PBE0 with 16% exact exchange run on tetragonal TiMoB₂O₈ (I-4m2), share: 16 finished: band gap by PBE0 with 16% exact exchange = 2.87 eV